Crystal, Space group, System, Functional, Remark, Result, observed
ScBiSb2Te6, -, "sheet, +1.5% biaxial strain in its plane", DFT-PBEsol, doubtful, ionization potential 4.95 eV, -
tetragonal BaO, P4/nmm, -, DFT-PBEsol, -, average electron effective mass 0.41 m_e, "BaO (phase not stated): electron mass 0.59 m_e (600 K, Hall mobility)"